Formula & Symmetry & Theory & Result & experimental value \\
\hline
Hf3TiN4 & P4/mmm & r2SCAN & density 11.88 g/cm³; mean distance to the nearest neighbour 2.190 Å; lattice constant a 3.161 Å; lattice constant c 8.941 Å; mean distance from the Ti site to its 6 nearest neighbours 2.226 Å & - \\
S1 Se7 Ti3 W1 & Pm & r2SCAN+rVV10 & density 5.854 g/cm³; mean distance to the nearest neighbour 2.514 Å; lattice constant a 5.943 Å; lattice constant b 3.400 Å; lattice constant c 12.81 Å; β of the conventional cell 90.08 ° & - \\
tantalum diboride (TaB2) & R-3m & r2SCAN & density 10.71 g/cm³; mean distance to the nearest neighbour 1.999 Å; lattice constant a 3.012 Å; lattice constant c 11.99 Å; mean distance from the Ta site to its 8 nearest neighbours 2.395 Å & TaB2 (P6/mmm): density 12.4 g/cm³ (ceramic, bulk density) \\
Ru2 Sc3 Tl1 & P4/mmm & r2SCAN & density 8.118 g/cm³; mean distance to the nearest neighbour 2.812 Å; lattice constant a 3.281 Å; lattice constant c 10.29 Å; mean distance from the Tl site to its 14 nearest neighbours 3.226 Å & - \\
Ge1 Li2 S2 Se2 Sr1 & Fmm2 & HSE06 & density 3.646 g/cm³; mean distance to the nearest neighbour 2.442 Å; lattice constant a 9.345 Å; lattice constant b 9.659 Å; lattice constant c 7.996 Å; mean distance from the Sr site to its 8 nearest neighbours 3.220 Å & - \\
Au1 In2 Lu1 O6 & P-1 & r2SCAN & density 9.123 g/cm³; mean distance to the nearest neighbour 2.053 Å; lattice constant a 3.403 Å; lattice constant b 5.424 Å; lattice constant c 7.028 Å; mean distance from the Lu site to its 6 nearest neighbours 2.221 Å & - \\
Co1 Pd3 Si8 & Cmmm & r2SCAN & density 5.593 g/cm³; mean distance to the nearest neighbour 2.374 Å; lattice constant a 7.945 Å; lattice constant b 11.45 Å; lattice constant c 3.935 Å; mean distance from the Pd site to its 8 nearest neighbours 2.477 Å & - \\
La1 Li1 Te2 & P-3m1 & r2SCAN & density 5.201 g/cm³; mean distance to the nearest neighbour 3.148 Å; lattice constant a 4.480 Å; lattice constant c 7.368 Å; mean distance from the Li site to its 6 nearest neighbours 3.120 Å & - \\